HgSnPbTe3 in Imm2 by r2SCAN meta-GGA -> unit-cell parameter a 4.511 Å, unit-cell parameter b 6.317 Å, lattice parameter c 13.37 Å, density 7.927 g/cm^3, mean NN distance 3.122 Å
Sn5SiC4 in R3m by MS-PBEl (remark: doubtful: it includes the strain energy of another functional's geometry) -> E_f 0.67 eV/atom
CoPt3 in Pm-3m, +1.5% uniaxial strain along [110], other dimensions held by PBEsol+DMFT -> largest long-lived d-shell local moment in the paramagnetic state 1.780 Bohr magnetons, largest instantaneous d-electron local moment 1.985 Bohr magnetons
tetragonal TiCaO3 in I4/mcm, -4.5% biaxial strain in the (001) plane, other dimensions held by r2SCAN meta-GGA -> mean NN distance 1.989 Å, minimum first-shell coordination distance d_min of Ti 1.882 Å, longest Ti–X distance (X = first-shell neighbor) 1.949 Å
NbTaS2Te2 in P3m1 by r²SCAN+D3(BJ) -> density 7.111 g/cm^3, mean NN distance 2.605 Å, unit-cell parameter a 3.500 Å, lattice parameter c 26.11 Å, mean bond length between the Nb site and its 6 nearest neighbours 2.573 Å
Al8Ta2W in C2/m, -3% uniaxial strain along [001] by r2SCAN meta-GGA -> unit-cell parameter a 9.311 Å, unit-cell parameter b 3.835 Å, lattice parameter c 9.629 Å, density 7.509 g/cm^3, mean NN distance 2.666 Å, minimum first-shell coordination distance d_min of Al 2.651 Å
Ga2NiHf in Cmcm by SevenNet-0 (machine-learned potential) (remark: without LO-TO splitting) -> highest optical phonon frequency at Γ 237 cm-1
Ni3Fe2V in P4/mmm by DFT (PBEsol) -> magnetic moment 1.03 μ_B/atom